Calculated properties

Co native oxide surface model: wurtzite CoO(0001), 5.7 OH/nm², all bridging, reaction O-H* + Hf(NMe2)4 → O-Hf(NMe2)3* + HNMe2 (Hf(NMe2)4 = tetrakis(dimethylamido)hafnium) at a full inhibitor layer of aniline (bound by aniline + OH* → C6H6N* + H2O; 3.6 per nm²), less one molecule per cell,, cell footprint 1.40 nm²
functional: HSE06-D3(BJ)//r2SCAN+rVV10
remark: not checked against measurements; the reference layer relaxed to a lower form
TS energy relative to separated reactants: 0.15 eV
barrier height measured from the adsorbed state: 1.25 eV

α-cristobalite SiO2(101) with 4.9 single silanols per nm², reaction O-Ru(EtCp)* + O3 → O-Ru(EtCpO3)* (oxidant's insertion; following O-H* + Ru(EtCp)(dmpd) → O-Ru(EtCp)* + Hdmpd; the grafted Ru is bonded to one O and one OH of the surface; dmpd = 2,4-dimethylpentadienyl), 1.63 nm² cell
functional: rev-vdW-DF2//r2SCAN+rVV10
remark: not checked against measurements; a spin crossing wasn't calculated; its electronic state is in doubt; one determinant describes ozone poorly
transition state energy with respect to the isolated reactants: -0.21 eV
ΔE‡_rev: 0.62 eV

amorphous HfO₂ with 6.7 OH/nm², reaction [C6H13S]* + HfCp(NMe2)3 → NMe2* + [C6H13S]Hf(C5H5)(NMe2)2 (HfCp(NMe2)3 = (cyclopentadienyl)tris(dimethylamido)hafnium) at a full inhibitor layer of hexanethiol (bound by HexSH + OH* → C6H13S* + H2O; 4.2 per nm²), less one molecule per cell,, cell footprint 1.19 nm²
functional: r2SCAN+rVV10
remark: not checked against measurements; from a constrained structure, not a true saddle; one patch of a glass that a learned potential made
TS energy relative to separated reactants: 0.68 eV
barrier height measured from the adsorbed state: 1.59 eV

NH₂/NH-terminated amorphous Si₃N₄ (4.3 NH₂/nm², 4.3 NH/nm²), reaction [C2H2N3]* + Hf(NMe2)4 → NMe2* + [C2H2N3]Hf(NMe2)3 (Hf(NMe2)4 = tetrakis(dimethylamido)hafnium) at a full inhibitor layer of 1,2,4-triazole (bound by triazole + NH2* → C2H2N3* + NH3; 3.4 per nm²), less one molecule per cell,, cell footprint 1.16 nm²
functional: HSE06-D3(BJ)//r2SCAN+rVV10
remark: not checked against measurements; its edge-sharing tetrahedra may be unusually reactive; one patch of a glass that a learned potential made; the slab has a lower form
TS energy relative to separated reactants: 0.75 eV
barrier height measured from the adsorbed state: 1.92 eV
reaction energy before product desorption, relative to the separated reactants: -1.60 eV
ΔE, separated reactants → separated products: -0.75 eV

amorphous Al2O3 with 7.2 OH per nm², reaction WOCl4 → WOCl3* + Cl* (with one of the surface's O pulled off it and onto the W in the product's settled form), 1.11 nm² cell
functional: HSE06-D3(BJ)//r2SCAN+rVV10
remark: r2SCAN+rVV10 missed its lab check on barriers; a higher saddle may lie on the way; one patch of a glass that a learned potential made; other bonds change too; the slab has a lower form
TS energy relative to separated reactants: -1.35 eV

hydrogenated amorphous silicon nitride (SiN:H) with 20% H (modelled as Si44N62H26), reaction Si-N + H2 → Si-H + H-N of one molecule with one Si-N bond, at one 1.71 Å bond picked as typical, with the attacked Si bonded to 4 N, and the leaving N to 3 Si at angles of 117° and 126° to the bond
functional: r2SCAN+rVV10
remark: barely checked against measurements; the glass is a bond-switching model; probably about 0.2 eV too low, to judge by coupled cluster on molecules; the attacked bond doesn't fully break
reaction barrier measured from the free molecule and the empty glass: 2.62 eV
Ea (from the molecule's lowest state next to the bond): 2.53 eV

C₉₆H₅₄ model of a-C:H at 36 at% H, reaction C=C + H2O → C(OH)-CH of one molecule with one C=C bond, lowest obtained in a survey of bonds of the same type
functional: rev-vdW-DF2 on r2SCAN+rVV10 geometries
remark: barely checked against measurements; the glass is a bond-switching model; probably about 0.2 eV too low, to judge by coupled cluster on molecules
reaction barrier measured from the free molecule and the empty glass: 1.41 eV

amorphous TiO₂ with 4.1 OH/nm², reaction Ru(tmm)(CO)3 → Ru(tmm)(CO)2* + CO (Ru(tmm)(CO)3 = tricarbonyl(trimethylenemethane)ruthenium) at a full inhibitor layer of bis(dimethylamino)dimethylsilane (bound by SiMe2(NMe2)2 + H* → SiC4H12N* + C2H7N; 2.0 per nm²), less one molecule per cell,, cell footprint 1.46 nm²
functional: rev-vdW-DF2//r2SCAN+rVV10
remark: not checked against measurements; one patch of a glass that a learned potential made
TS energy relative to separated reactants: 1.07 eV
barrier height measured from the adsorbed state: 1.68 eV
ΔE‡ shift of the TS level by the inhibitor (inhibited − uninhibited, best site on each): 0.02 eV
reaction energy before product desorption, relative to the separated reactants: 0.78 eV
ΔE, separated reactants → separated products: 0.78 eV

bare Ru(0001), reaction Hf(NMe2)4 → Hf(NMe2)3* + NMe2* (Hf(NMe2)4 = tetrakis(dimethylamido)hafnium) at a full inhibitor layer of pivalic acid (bound by tBuCOOH → C5H9O2* + ½ H2; 3.8 per nm²), less one molecule per cell,, 1.57 nm² cell
functional: r2SCAN+rVV10
remark: not checked against measurements; from a constrained structure, not a true saddle; the inhibitors move aside, over an unknown barrier
TS energy relative to separated reactants: 2.25 eV
barrier height measured from the adsorbed state: 3.43 eV
ΔE‡ shift of the TS level by the inhibitor (inhibited − uninhibited, best site on each): 5.44 eV

clean Mo(110), reaction MoO2Cl2 → MoOCl2* + O* at a full inhibitor layer of butanal (bound by butanal → C4H7O* + ½ H2; 5.9 per nm²), less one molecule per cell,, cell footprint 1.54 nm²
functional: rev-vdW-DF2//r2SCAN+rVV10
remark: not checked against measurements; a higher saddle may lie on the way; the inhibitors move aside, over an unknown barrier
TS energy relative to separated reactants: -2.01 eV
ΔE‡ shift of the TS level by the inhibitor (inhibited − uninhibited, best site on each): 2.63 eV

clean Cu(111), reaction HfCl4 → HfCl3* + Cl* at a full inhibitor layer of pyridine (bound by pyridine → C5H4N* + ½ H2; 4.7 per nm²), cell footprint 1.48 nm²
functional: r2SCAN+rVV10
remark: not checked against measurements; the inhibitors move aside, over an unknown barrier
TS energy relative to separated reactants: 0.48 eV
barrier height measured from the adsorbed state: 0.87 eV
ΔE‡ shift of the TS level by the inhibitor (inhibited − uninhibited, best site on each): 1.59 eV
reaction energy before product desorption, relative to the separated reactants: 0.29 eV

bare WC(0001), ending in W, reaction SiMe3(NMe2) → SiMe3* + NMe2* (SiMe3(NMe2) = (dimethylamino)trimethylsilane), cell footprint 0.88 nm²
functional: rev-vdW-DF2//r2SCAN+rVV10
remark: r2SCAN+rVV10 missed its lab check on barriers; a higher saddle may lie on the way; an unconfirmed saddle
TS energy relative to separated reactants: -0.57 eV

a-SiCN:H (39 at.% H, Si₃₆N₂₂C₂₈H₅₄), reaction Si-N + NH3 → Si-NH2 + H-N of one molecule with one Si-N bond, single reaction site chosen for low E_product, 1.79 Å bond, first shell of attacked Si: 4 N, of leaving N: 3 Si, θ at N = 112° and 127° relative to the bond
functional: rev-vdW-DF2 on r2SCAN+rVV10 geometries
remark: barely checked against measurements; the glass is a bond-switching model; probably about 0.2 eV too low, to judge by coupled cluster on molecules
reaction barrier measured from the free molecule and the empty glass: 3.06 eV
Ea (from the molecule's lowest state next to the bond): 3.44 eV

a-SiCN:H (21 at.% H, Si₄₆N₃₂C₂₆H₂₈), reaction Si-C + HF → Si-F + H-C of one molecule with one Si-C bond, one site selected for low TS energy, d(Si–C) = 1.96 Å, attacked Si with 1 N and 3 C neighbors, leaving C with 4 Si, ∠Si–C–Si = 85°, 110°, 132° from the attacked bond
functional: rev-vdW-DF2 on r2SCAN+rVV10 geometries
remark: barely checked against measurements; the glass is a bond-switching model; this glass's gap and easiest reactions may be those of defects; probably about 0.2 eV too low, to judge by coupled cluster on molecules
reaction barrier measured from the free molecule and the empty glass: 0.25 eV
Ea (from the molecule's lowest state next to the bond): 0.97 eV

clean Pt(111), reaction MoCp2H2 → MoH(C5H5)2* + H* (MoCp2H2 = bis(cyclopentadienyl)dihydridomolybdenum), cell footprint 1.07 nm²
functional: rev-vdW-DF2//r2SCAN+rVV10
remark: r2SCAN+rVV10 missed its lab check on barriers; its electronic state is in doubt
TS energy relative to separated reactants: -1.88 eV

amorphous Si₂N₂O network, reaction Si-O + HCl → Si-Cl + H-O of one molecule with one Si-O bond, lowest obtained in a survey of bonds of the same type
functional: rev-vdW-DF2 on r2SCAN+rVV10 geometries
remark: barely checked against measurements; a learned potential made the glass; probably about 0.2 eV too low, to judge by coupled cluster on molecules; the molecule may have easier ways to react; the attacked bond doesn't fully break
reaction barrier measured from the free molecule and the empty glass: 0.39 eV

hydrogenated amorphous silicon-carbon alloy (a-SiC:H) with 42 at.% H (model composition Si₄₀C₄₄H₆₀), reaction Si-C + H2 → Si-H + H-C of one molecule with one Si-C bond, for cleavage of one typical Si–C bond of length 1.89 Å, Si center bound to 4 C, departing C bound to 2 H and 2 Si, angles at C of 105°, 107° and 115° to the bond
functional: r2SCAN on r2SCAN+rVV10 geometries
remark: barely checked against measurements; the glass is a bond-switching model; probably about 0.2 eV too low, to judge by coupled cluster on molecules; the highest of 2 saddles
reaction barrier measured from the free molecule and the empty glass: 3.09 eV
Ea (from the molecule's lowest state next to the bond): 3.02 eV

bare (001) face of TiSi₂ in the C54 structure (Strukturbericht notation), reaction SiMe3(NMe2) → SiMe3* + NMe2* (with further changes of bonds; SiMe3(NMe2) = (dimethylamino)trimethylsilane), cell footprint 1.57 nm²
functional: RPBE//r2SCAN+rVV10
remark: r2SCAN+rVV10 missed its lab check on barriers; the slab has a lower form
TS energy relative to separated reactants: 1.48 eV

clean W(110), reaction HfCl4 → HfCl3* + Cl* at a full inhibitor layer of CF3COOH (bound by CF3COOH → C2OF3* + O* + ½ H2; 3.4 per nm²), less one molecule per cell,, cell footprint 1.48 nm²
functional: r2SCAN+rVV10
remark: not checked against measurements; an unconfirmed saddle
TS energy relative to separated reactants: -1.83 eV
ΔE‡ shift of the TS level by the inhibitor (inhibited − uninhibited, best site on each): 1.19 eV

BPSG dielectric containing three boron and two phosphorus atoms per 14 silicon atoms (represented by Si₂₈B₆P₄O₇₅), reaction Si-O + H2 → Si-H + H-O of one molecule with one Si-O bond, site-averaged over 3 representative bonds
functional: PBE0-D3(BJ) on r2SCAN+rVV10 geometries
remark: barely checked against measurements; the glass is a bond-switching model; probably about 0.2 eV too low, to judge by coupled cluster on molecules; at some sites a higher saddle may lie on the way
reaction barrier measured from the free molecule and the empty glass: 2.59 eV
Ea (from the molecule's lowest state next to the bond): 2.54 eV

clean TiN (100) facet, reaction SiH2I2 → SiH2I* + I* at a full inhibitor layer of aniline (bound by aniline → C6H6N* + ½ H2; 4.5 per nm²), cell footprint 1.78 nm²
functional: rev-vdW-DF2//r2SCAN+rVV10
remark: not checked against measurements; the top may be a constrained point on the way into the layer
TS energy relative to separated reactants: 0.91 eV

AlN(0001), with NH2 on three in four of the top Al atoms and NH3 on the rest, reaction N-H* + butanal → N-(butanal·H)*, 1.00 nm² cell
functional: ωB97M-V//r2SCAN+rVV10
remark: r2SCAN+rVV10 missed its lab check on barriers; the polar slab has an unscreened field
TS energy relative to separated reactants: 0.35 eV

phosphorus-doped oxide (PSG) with 1 P per 8 Si (Si₃₂P₄O₇₄ cell), reaction Si-O + H2 → Si-H + H-O of one molecule with one Si-O bond, one typical bond, r = 1.62 Å, θ(Si–O–Si) = 137°, nearest neighbors of attacked Si: 4 O, of leaving O: 2 Si
functional: r2SCAN on r2SCAN+rVV10 geometries
remark: barely checked against measurements; the glass is a bond-switching model; probably about 0.2 eV too low, to judge by coupled cluster on molecules
reaction barrier measured from the free molecule and the empty glass: 2.78 eV
Ea (from the molecule's lowest state next to the bond): 2.64 eV

amorphous Ta₂O₅ with 4.7 OH/nm², reaction O-[C3H9Si]* + MoCl5 → O-MoCl4* + [C3H9Si]Cl at a full inhibitor layer of (dimethylamino)trimethylsilane (bound by SiMe3(NMe2) + H* → SiC3H9* + C2H7N; 3.9 per nm²), cell footprint 1.27 nm²
functional: rev-vdW-DF2//r2SCAN+rVV10
remark: not checked against measurements; a higher saddle may lie on the way; an unconfirmed saddle; one patch of a glass that a learned potential made; other bonds change too; the slab has a lower form
TS energy relative to separated reactants: 2.44 eV
barrier height measured from the adsorbed state: 2.93 eV